{"formula": "diamond (carbon)", "case": "point defect Co_{C}, charge 0, spin 1/2, about C2v symmetry, nucleus: C with 4 C at 1.52 to 1.55 Å, 3.91 Å from the atom with the most spin, mean of 2 alike", "xc": "PBEsol on HSE06 geometries", "¹³C isotropic hyperfine parameter a_iso [MHz]": 24.8, "b(¹³C) (where A∥ = a + 2b) [MHz]": 2.99, "Voronoi atomic spin population ρ [electrons]": 0.024}
{"formula": "4H-silicon carbide", "sg": "No. 186", "case": "Al_{Si}–Al_{Si}, 4H polytype, charge -1, spin 1/2, on the hexagonal site of Si and the hexagonal site of Si, about Cs symmetry, nucleus: C with 3 Si at 1.85 to 1.87 Å and 1 Al at 2.01 Å, 3.14 Å from the atom with the most spin, mean of 2 alike", "xc": "PBEsol on HSE06 geometries", "¹³C isotropic hyperfine parameter a_iso [MHz]": 11.0, "b(¹³C) (where A∥ = a + 2b) [MHz]": 13.2, "Voronoi atomic spin population ρ [electrons]": 0.128}